## trigonal Cu5Mn2O6 in #162
r²SCAN results
total magnetic moment per atom: 0.54 μB per atom

## monoclinic YSc3B2N6 in #8, (100)-plane biaxial strain: -2%
r²SCAN+rVV10 results
theoretical minimum vertical band gap: 2.528 eV

## rhombohedral NiCo4Fe5 in #166, (0001)-plane biaxial strain: +2.25%
EAM (force field) results
ΔE vs. the undeformed cell: 13.04 meV atom⁻¹
average in-plane stress (σ_xx + σ_yy)/2 (tensile > 0): 7.842 GPa

## monoclinic GaAlIn3N2P3 in #8
SevenNet-l3i5 (machine-learned potential) results
heat of formation: -0.21 eV atom⁻¹

## A15 triniobium aluminide, +0.5% axial strain in the [110] direction
PET-OMat-S (machine-learned potential) results
ΔE vs. the undeformed cell: 0.171 meV atom⁻¹
uniaxial stress σ (positive in tension): 0.548 GPa

## orthorhombic Ti3SrBa2O9 in #38
WC results
remark: doubtful: it includes the strain energy of another functional's geometry
heat of formation: -3.47 eV atom⁻¹

## monoclinic Sn2HgAu9 in #5, (001)-plane biaxial strain: +1%
r²SCAN results
DOS within ~0.4 eV of E_F: 0.277 states/eV per atom
average in-plane stress (σ_xx + σ_yy)/2 (tensile > 0): 0.697 GPa

## ferroelectric lithium metatantalate in #161, (11-20)-plane biaxial strain: +1.2%
LDA results
ΔE vs. the undeformed cell: 2.816 meV atom⁻¹
average in-plane stress (σ_xx + σ_yy)/2 (tensile > 0): 3.614 GPa

## tetragonal CaGeCl4 in #129
optB88-vdW results
harmonic average of the effective mass of holes over crystal directions: 1.276 m_e

## trigonal Re2Pt2SeTe7 in #156
rVV10 results
heat of formation: 0.09 eV atom⁻¹

## GdMn2 in F-43m
LDA results
remark: not the ground state
total magnetic moment per atom: 0.24 μB per atom
expt.: GdMn2 (Fd-3m): saturation moment per atom 0.933 μB (0 K)

## tetragonal MnSrSbF in #129, +3% axial strain in the [001] direction
RPBE results
total magnetic moment per atom: 0.00 μB per atom

## SmRh2InBi in I4mm
PBEsol results
DOS within ~0.2 eV of E_F: 2.143 states/eV per atom
spin polarization near E_F: 78.41 %
maximum local spin moment: 5.502 μ_B

## monoclinic In2YN3 in #15, (001)-plane biaxial strain: -1.5%
r²SCAN results
atomic volume: 13.1 Å³/atom

## rhombohedral Cu6Au in #166
GFN1-xTB (tight binding) results
shear modulus (VRH average): 16.44 GPa
VRH-averaged elastic modulus E: 46.12 GPa
second-order elastic constant C11: 99.14 GPa
second-order elastic constant C12: 67.08 GPa
second-order elastic constant C13: 66.03 GPa
second-order elastic constant C33: 111.2 GPa

## Ga3AlAs4 in P3m1, +2.4% uniaxial strain along [0001]
r²SCAN results
a-axis length: 3.983 Å
unit cell dimension c: 13.49 Å
mass per unit volume: 4.801 g/cm^3
avg. NN distance r_NN: 2.459 Å
min. Al–1NN distance: 2.456 Å
longest Al–X distance (X = first-shell neighbor): 2.507 Å

## monoclinic NbTaB2 in #9
PBEsol results
DOS within ~0.4 eV of E_F: 0.219 states/eV per atom
ΔE relative to the Amm2 configuration: 0.717 meV atom⁻¹

## monoclinic Zn4Cd2PbSnTe8 in #6, (010)-plane biaxial strain: +2.4%
PBE results
atomic volume: 34.9 Å³/atom

## Zn2HfSnO6 in R3, -0.8% biaxial strain in the (11-20) plane
PBE results
ΔE vs. the undeformed cell: 1.287 meV atom⁻¹
average in-plane stress (σ_xx + σ_yy)/2 (tensile > 0): -2.186 GPa

## W2TeSe3, 2D sheet
optB88-vdW results
remark: doubtful
ionisation energy: 5.29 eV

## rutile vanadium(IV) oxide, +2% axial strain in the [100] direction
LDA results
total magnetic moment per atom: 0.28 μB per atom

## tetragonal YGdSi4 in #119
PBEsol results
atomic volume: 18.8 Å³/atom

## hexagonal AlBN2 in #187, pressure: 4 GPa
rVV10 results
atomic volume: 11.4 Å³/atom

## In4Ga3P6As in Cm
r²SCAN results
theoretical minimum vertical band gap: 1.206 eV